Simulation summary

formula & space group & system & method & remark & result \\
\hline
Hf$_3$RuPd$_2$(110) surface & P4/mmm, #123 & 9.0 Å film & HISS & - & density of states within about 0.2 eV of the Fermi level 0.487 states/eV per atom \\
FePd3 & I4/mmm & (100) surface, 5.8 Å film & HSE06 & - & density of states within about 0.2 eV of the Fermi level 0.345 states/eV per atom; spin polarisation near the Fermi level -29.66 %; largest spin moment on one atom 3.821 μB \\
Ba$_6$IrPt(11$\bar{2}$0) surface & R$\bar{3}$, #148 & 7.6 Å film & r²SCAN & - & density of states within about 0.2 eV of the Fermi level 0.992 states/eV per atom \\
MgIrGe(10$\bar{1}$0) surface & P$\bar{6}$2m, #189 & 22.8 Å film & BLYP & - & density of states within about 0.2 eV of the Fermi level 0.421 states/eV per atom \\
ZrTi$_5$(10$\bar{1}$0) surface & P$\bar{6}$2m, #189 & 17.7 Å film & r2SCAN+rVV10 & - & density of states within about 0.2 eV of the Fermi level 1.124 states/eV per atom \\
Ir$_8$Pt & I4/mmm, #139 & - & WC & - & density of states within about 0.2 eV of the Fermi level 1.027 states/eV per atom \\
Hf$_2$CuZn$_6$ & P$\bar{3}$m1, #164 & - & GGA-PBEsol & - & density of states within about 0.2 eV of the Fermi level 0.607 states/eV per atom \\
Pd6AgZn2 & Fmmm & (001) surface, 12.0 Å film & GGA-PBEsol & - & density of states within about 0.2 eV of the Fermi level 0.651 states/eV per atom \\
Sc$_3$Pt$_3$CuGe$_2$(10$\bar{1}$0) surface & P$\bar{6}$2m, #189 & 5.7 Å film & HSE06 & - & density of states within about 0.2 eV of the Fermi level 0.475 states/eV per atom \\
AgIn$_5$ & Cmmm, #65 & - & r2SCAN+D3(BJ) & - & density of states within about 0.2 eV of the Fermi level 0.391 states/eV per atom \\
chromium monoboride (CrB) & - & (100)-oriented film, about 9 Å thick, with W for the outermost Cr & TM & - & density of states within about 0.2 eV of the Fermi level 0.571 states/eV per atom \\
SrAuAg & P$\bar{6}$m2, #187 & - & HSE06 & - & density of states within about 0.2 eV of the Fermi level 0.275 states/eV per atom; mean Fermi velocity 9.643 10⁵ m/s \\
Mo2Cr & P-3m1 & - & r²SCAN & - & density of states within about 0.2 eV of the Fermi level 0.651 states/eV per atom; mean Fermi velocity 6.304 10⁵ m/s \\
FeCo2Pt5Ni2 & P4/mmm & - & HSE06 & - & density of states within about 0.2 eV of the Fermi level 0.412 states/eV per atom; spin polarisation near the Fermi level -47.43 %; largest spin moment on one atom 3.453 μB \\
CrCoP(010) surface & Pnma, #62 & 5.2 Å film & LDA & doubtful: the run may have ended in a false, metastable or unconverged electronic or spin state & density of states within about 0.2 eV of the Fermi level 1.958 states/eV per atom; largest spin moment on one atom 0.000 μB \\
U$_2$BiN$_2$(101) surface & I4/mmm, #139 & 7.4 Å film & r²SCAN & - & density of states within about 0.2 eV of the Fermi level 0.616 states/eV per atom; spin polarisation near the Fermi level 82.26 %; largest spin moment on one atom 1.508 μB \\
Zr$_2$Ga(11$\bar{2}$0) surface & P6$_3$/mmc, #194 & 9.6 Å film & LDA & - & density of states within about 0.2 eV of the Fermi level 1.128 states/eV per atom \\
YPdBi$_2$(101) surface & P4/nmm, #129 & 8.2 Å film & GGA-PBEsol & - & density of states within about 0.2 eV of the Fermi level 0.696 states/eV per atom \\
PtNi$_2$Si$_3$ & R3m, #160 & - & HSE12 & - & density of states within about 0.2 eV of the Fermi level 0.309 states/eV per atom \\
RuNi$_8$ & I4/mmm, #139 & - & HSEsol & - & density of states within about 0.2 eV of the Fermi level 0.313 states/eV per atom; spin polarisation near the Fermi level -28.76 %; largest spin moment on one atom 1.927 μB \\
B2 thorium monoantimonide(110) surface & - & 16.2 Å film & HSE06 & - & density of states within about 0.2 eV of the Fermi level 0.788 states/eV per atom \\
Zr$_3$NbGa$_2$C$_2$(11$\bar{2}$0) surface & P3m1, #156 & 8.1 Å film & HSE06 & - & density of states within about 0.2 eV of the Fermi level 0.438 states/eV per atom \\
ZrAu$_2$(110) surface & I4/mmm, #139 & 10.0 Å film & GGA-PBEsol & - & density of states within about 0.2 eV of the Fermi level 0.483 states/eV per atom \\
ScGeTe & - & (100)-oriented film, about 10 Å thick (on the ordered crystal's own axes), with Se for the outermost Te & HSE06 & doubtful & density of states within about 0.2 eV of the Fermi level 0.258 states/eV per atom \\